DFT results

An Al substitutional on La paired with a Ge substitutional on La (Al(La)–Ge(La)) in A-La2O3 (charge -3, at a 4-fold site of O, C1 symmetry, atom: the defect's Al, with 4 O as neighbours) was studied in DFT (r2SCAN), where its on-site force constant (stiffest axis, with all other atoms held) equals 30.2 eV/Å², its on-site force constant (middle axis, with all other atoms held) equals 24.3 eV/Å² and its on-site force constant (softest axis, with all other atoms held) equals 20.0 eV/Å².